GaInK2Te4 in I-4, I-4 ordering, 33% unlike pairs / MS-PBEl (remark: doubtful: it includes the strain energy of another functional's geometry) / relative energy taking the I-4 atomic ordering with 100% unlike-species pairs as zero: 0.636 meV atom⁻¹
ZrMn2P2 in I4/mmm / SevenNet-l3i5 (machine-learned potential) (remark: doubtful: it relaxed to a cell whose proportions differ from the given one's by over 8%) / stiffness matrix element C44: 54.05 GPa / Poisson's ratio (Hill): 0.372 / aggregate compressional wave velocity V_P: 6.512 km/s / v_t (polycrystal): 2.937 km/s / θ_D from the mean sound velocity: 411.6 K
Al4CuRu in P4/mmm / r²SCAN / unit-cell parameter a: 4.113 Å / unit cell dimension c: 5.778 Å / calculated density: 4.631 g/cc / average nearest-neighbor distance ⟨d_NN⟩: 2.510 Å / minimum distance from Al to its nearest neighbors: 2.509 Å / d_max from Al to its first coordination shell: 2.517 Å
PbGeTeO6 in P312 / MACE-MPA-0 (machine-learned potential) (remark: without LO-TO splitting) / maximum zone-center phonon frequency (no LO-TO splitting): 667 cm-1
gallium(II) bromide in C2/m, under 3 GPa / r²SCAN+rVV10 / d_max from Br to its first coordination shell: 2.446 Å / relative volume change: -12.12 %
Cs2SiH6 in Fm-3m, +2% uniaxial strain along [001] / HSE (remark: doubtful) / directionally averaged hole effective mass (harmonic mean): 1.916 mₑ
Sn2ScN3 in P-3m1 / HSE03 / D(E) averaged from about 0.2 eV below to about 0.2 eV above E_F: 0.113 states/eV per atom
strontium subnitride in R-3m / LDA / D(E) averaged from about 0.2 eV below to about 0.2 eV above E_F: 0.329 states/eV per atom / average Fermi velocity: 4.583 10⁵ m/s
Ga6InP4Sb3 in Cm / SevenNet-l3i5 (machine-learned potential) / volume per atom: 25 Å3/atom
CsNaCd2Sb2 in P-3m1, -3% uniaxial strain along [1-100] / PET-MAD-S 1.6 (machine-learned potential) / volume per atom: 32 Å3/atom
Nb3V3Ge2Si in P-62m, under 10 GPa / r²SCAN / D(E) averaged from about 0.2 eV below to about 0.2 eV above E_F: 0.339 states/eV per atom / spin polarization around the Fermi energy: -29.46 % / largest local magnetic moment (spin contribution): 1.300 μ_B
aluminium vanadate in I41/amd / vdW-DF-C09 / calculated band gap E_g: 3.0 eV